rhombohedral CuGePS (space group R3m, No. 160) was studied in HSEsol, where its calculated band gap equals 0.61 eV.
Co5Ni (space group P4/mmm) was studied in PBEsol (remark: without LO-TO splitting), where its highest zone-center phonon equals 270 cm-1.
Os3Al (space group Fm-3m) was studied in AM05, where its density of states within about 0.2 eV of the Fermi level equals 1.039 states/eV per atom and its mean Fermi velocity equals 2.624 10⁵ m/s.
monoclinic Ca2Ge4As3P (space group Pm, No. 6) was studied in r2SCAN+rVV10, where its bulk modulus equals 57 GPa.
cubic Rb2PdH6 (rubidium palladium hydride) (space group Fm-3m, No. 225) (+1.6% uniaxial strain parallel to [110]) was studied in r2SCAN, where its energy relative to the unstrained cell equals 0.262 meV/atom and its uniaxial stress, positive in tension equals 0.303 GPa.
monoclinic Mg3RbCsSiAs4 (space group P2, No. 3) (+4.5% [010]/[100] shear strain) was studied in r2SCAN, where its energy relative to the unstrained cell equals 4.847 meV/atom and its shear stress equals 1.234 GPa.
CuAlF6 (space group R-3) was studied in HISS, where its calculated band gap equals 4.79 eV.
Within HSE06, monoclinic Sc6As2PSb3 (space group C2/m, No. 12) is found to have a formation energy of -1.37 eV/atom.
rhombohedral RaB2H6 (space group R3m, No. 160) was studied in PET-MAD-S 1.6 (machine-learned potential), where its elastic constant C44 equals 10.44 GPa, its Poisson's ratio (Hill average) equals 0.350, its longitudinal speed of sound in a polycrystal equals 2.948 km/s, its transverse speed of sound in a polycrystal equals 1.417 km/s and its elastic Debye temperature equals 203.5 K.
tetragonal BiCu2LaO2Se2 (space group P4mm, No. 99) was studied in r2SCAN, where its calculated smallest direct gap equals 0.477 eV.
tetragonal CdZnCuMgSe4 (space group I-4, No. 82) (under 6 GPa) was studied in HSE06 (remark: doubtful: it relaxed to a cell whose proportions differ from the given one's by over 8%), where its volume equals 22.5 Å³/atom.
Within PBEsol, orthorhombic MgCa4Te4S (space group Immm, No. 71) is found to have a transverse speed of sound in a polycrystal of 2.550 km/s and an elastic Debye temperature of 275.8 K.